r2SCAN meta-GGA predicts that Ir on Si's site in α-quartz SiO2 (P3221) (net spin 2 μB at charge -3 and 1 μB at charge -4) (remark: the spin is unsure; an unsure charge correction; such barriers missed their lab check, and real ones can be far lower) has a classical capture barrier from the configuration-coordinate curves (electron capture at charge -3) of 0.23 eV and a Marcus capture barrier (electron capture at charge -3) of 0.22 eV.